Calculated properties

Task: estimate the r²SCAN result for ordered ZnGeAs$_{0.5}$P$_{1.5}$ (C2, monoclinic).
Answer: r2SCAN phonon thermal conductivity in the a direction at 300 K from Boltzmann transport theory 27.54 W m⁻¹ K⁻¹, r2SCAN lattice thermal conductivity κ$_{L}$ in the b direction at 300 K from the phonon Boltzmann equation 25.76 W m⁻¹ K⁻¹, κ$_{ph}$ ∥ c (300 K, BTE, r2SCAN) 29.72 W m⁻¹ K⁻¹, r2SCAN BTE mean free path Λ$_{50}$ at 50% thermal conductivity accumulation at 300 K 361.4 nm, isotope-pure κ$_{ph}$ at T = 300 K, averaged over directions (BTE, r2SCAN) 29.48 W m⁻¹ K⁻¹ and relative weight of four-phonon processes in the scattering of heat-conducting phonons at 300 K (r2SCAN Boltzmann transport) 7.2 %

Task: estimate the phonons at Γ and the response to a field (r²SCAN+rVV10) result for SnGeTe2 (R3m).
Answer: DC dielectric constant specified in the AMSET settings 29.5 and ħω_po 20 meV

Experimentally, Cu3TiO4 (phase not stated) has an optical gap of 2.15 eV (powder, Tauc plot with exponent 1/2, UV-Vis DRS Tauc plot).
Q: What does r²SCAN+U give for Cu3TiO4 (C2/m)?
A: The theoretical E$_{gap}$ is 1.42 eV.

Q: What does r²SCAN give for the Ag$_{2}$ZnSnTe$_{4}$ (101) surface (I$\bar{4}$, tetragonal)?
A: The surface formation energy is 0.28 J m-2.

Task: estimate the r²SCAN+rVV10 result for Ac3S4 (I-43d).
Answer: atomic volume 26.1 Å³/atom

Task: estimate the r²SCAN+rVV10 result for TlGeTe$_{2}$ (I4/mcm, tetragonal).
Answer: atomic volume 30.8 Å³/atom

Q: What does r²SCAN+U give for ZnMo$_{2}$O$_{4}$ (Pnma, orthorhombic)?
A: The theoretical E$_{gap}$ is 2.60 eV.

Task: estimate the r²SCAN result for SnBi$_{2}$Sb$_{2}$ (P$\bar{3}$m1, trigonal).
Answer: density 8.18 g/cm3, energy above the lowest-energy combination of other phases 62 meV/atom, cohesive energy (E$_{coh}$) 2.54 eV per atom and electronic density of states at the Fermi level N(E$_{F}$) 0.35 per eV per atom

Task: estimate the r²SCAN+U result for Cs5NiO2(O2)2 (P-1) (remark: the magnetic order is undecided).
Answer: max. atomic moment 0.83 Bohr magnetons, saturation magnetic polarisation J$_{s}$ 0.04 T and E(lowest non-FM order) − E(FM) 0.0 meV per magnetic atom

Q: What does r²SCAN, with independent particles give for AuCu3-type YIn$_{3}$?
A: The film extinction coefficient at 365 nm is 2.95 and the film refractive index at 365 nm is 1.51.

Q: What does isotropic Eliashberg theory in r²SCAN give for Y$_{5}$In$_{2}$O$_{2}$ (Imma, orthorhombic)?
A: The T$_{c}$ (isotropic Migdal–Eliashberg) is 0.0 K.

Task: estimate the HSE06 with spin-orbit coupling where it matters result for SrPbSe$_{2}$ (R$\bar{3}$m, rhombohedral).
Answer: electron effective mass m* 0.25 mₑ

Q: What does Boltzmann equation in r²SCAN give for Pb$_{2}$MoO$_{4}$ (P$\bar{4}$, tetragonal) (temperature: 300)?
A: The direction-averaged lattice contribution to the thermal conductivity at 300 K from Boltzmann transport theory at the r2SCAN level is 1.49 W m⁻¹ K⁻¹, the r2SCAN BTE phonon thermal conductivity κ$_{ph}$ in the direction of poorest heat conduction at 300 K is 1.24 W m⁻¹ K⁻¹, the highest-to-lowest directional ratio of lattice thermal conductivity κ$_{l}$ at 300 K obtained by solving the BTE with r2SCAN force constants is 1.60, the average frequency-normalised phonon linewidth at 300 K (Boltzmann transport, r2SCAN) is 2.18 % and the relative coherence contribution to the lattice thermal conductivity at 300 K (BTE, r2SCAN) is 15.83 %.

Q: What does r²SCAN give for Be$_{2}$GeCN$_{4}$ (I$\bar{4}$, tetragonal)?
A: The bulk modulus K is 257 GPa.

Task: estimate the r²SCAN result for the ordered AgGaTe$_{0.5}$S$_{1.5}$ (20$\bar{1}$) surface (C2, monoclinic).
Answer: surface formation energy 0.37 J m-2

Q: What does r²SCAN give for Sc$_{2}$NbB$_{5}$ (Cmcm, orthorhombic)?
A: The density is 4.76 g/cm3, the energy above the lowest-energy combination of other phases is 23 meV/atom, the cohesive energy (E$_{coh}$) is 6.56 eV per atom and the electronic density of states at the Fermi level N(E$_{F}$) is 0.29 per eV per atom.

Q: What does r²SCAN give for the La$_{3}$InPo$_{6}$ (221) surface (Cmc2$_{1}$, orthorhombic)?
A: The surface formation energy is 0.34 J m-2.

Task: estimate the HSEsol result for LiBe$_{2}$AlS$_{4}$ (Pc, monoclinic).
Answer: theoretical E$_{gap}$ 4.72 eV

Task: estimate the Boltzmann equation in PET-MAD, on a structure that the potential relaxed and DFT didn't result for Pt2GeO6 (Pnnm) (temperature: 300).
Answer: relative coherence contribution to the lattice thermal conductivity at 300 K (BTE, machine-learned potential) 1.18 %, relative contribution of four-phonon processes to the scattering of heat-carrying modes at 300 K, from the Boltzmann transport equation with a machine-learned potential 8.5 %, phonon mean free path at which the normalized cumulative κ$_{L}$ reaches 0.5 (BTE with an MLFF, T = 300 K) 57.3 nm, κ$_{lat}$ (a axis, 300 K, MLIP-BTE) 22.45 W m⁻¹ K⁻¹, MLIP-based phonon thermal conductivity in the b direction at 300 K from Boltzmann transport theory 27.10 W m⁻¹ K⁻¹ and c-axis phonon thermal conductivity κ$_{ph}$ at T = 300 K (Boltzmann transport equation, MLFF) 28.84 W m⁻¹ K⁻¹

Q: What does HSE06, on the structure from r²SCAN+U, of the electrons alone, at long wavelengths give for MnV$_{5}$O$_{12}$ (P2/c, monoclinic)?
A: The optical anisotropy Δn is 0.458 and the RI is 2.790.

Task: estimate the GGA-PBEsol result for CsNbO2F2 (Pc).
Answer: formation enthalpy -2.90 eV per atom

Task: estimate the r²SCAN result for LiAlF4 (P21/c).
Answer: high-frequency dielectric constant 1.98

Task: estimate the r²SCAN+rVV10 result for KAlHF3 (Cmmm).
Answer: density 2.80 g/cm3, energy above the lowest-energy combination of other phases 21 meV/atom and cohesive energy (E$_{coh}$) 4.43 eV per atom

Q: What does r²SCAN give for CsAlS$_{2}$ (C2/c, monoclinic)?
A: The atomic volume is 28.3 Å³/atom.

Q: What does r²SCAN give for the (100) surface of DyBi (Fm-3m)?
A: The surface formation energy is 0.56 J m-2.

Q: What does r²SCAN give for Zn2Sc2O5 (R3m)?
A: The r2SCAN phonon thermal conductivity in the a direction at 300 K from Boltzmann transport theory is 11.79 W m⁻¹ K⁻¹, the r2SCAN lattice thermal conductivity κ$_{L}$ in the b direction at 300 K from the phonon Boltzmann equation is 11.79 W m⁻¹ K⁻¹, the κ$_{ph}$ ∥ c (300 K, BTE, r2SCAN) is 8.13 W m⁻¹ K⁻¹, the r2SCAN BTE mean free path Λ$_{50}$ at 50% thermal conductivity accumulation at 300 K is 32.6 nm, the isotope-pure κ$_{ph}$ at T = 300 K, averaged over directions (BTE, r2SCAN) is 10.75 W m⁻¹ K⁻¹ and the relative weight of four-phonon processes in the scattering of heat-conducting phonons at 300 K (r2SCAN Boltzmann transport) is 8.8 %.

Task: estimate the r²SCAN result for the Bi$_{4}$CuSnIr$_{7}$Te$_{3}$Se$_{8}$ (01$\bar{1}$2) surface (R3, rhombohedral).
Answer: surface formation energy 0.81 J m-2

Task: estimate the r²SCAN result for Ba$_{2}$ZnAs$_{2}$ (Ibam, orthorhombic).
Answer: bulk modulus K 41 GPa

Task: estimate the r²SCAN result for HfTa$_{3}$C$_{2}$ (Pm, monoclinic).
Answer: atomic volume 14.3 Å³/atom

Q: What does r²SCAN give for CaMg5Ta2O2N6 (Pm)?
A: The density is 6.24 g/cm3, the energy above the lowest-energy combination of other phases is 131 meV/atom and the cohesive energy (E$_{coh}$) is 5.44 eV per atom.

Q: What does a fit to the RPA's screening (on r²SCAN's bands) give for SrZr(BO$_{3}$)$_{2}$ (R$\bar{3}$, rhombohedral)?
A: The inverse screening length is 1.42 Å⁻¹.

Q: What does r²SCAN give for ZnGaRhO$_{4}$ (Imma, orthorhombic)?
A: The density is 6.71 g/cm3, the energy above the lowest-energy combination of other phases is -14 meV/atom and the cohesive energy (E$_{coh}$) is 4.61 eV per atom.